Computed values

HfH (space group P42/mmc) by DFT (PBEsol) → resistivity at 300 K 23.7 μΩ cm
Ca3 Ga4 Ir4 (space group I$\bar{4}$3m, cubic) by DFT (r2SCAN) → resistivity at 300 K 79.4 μΩ cm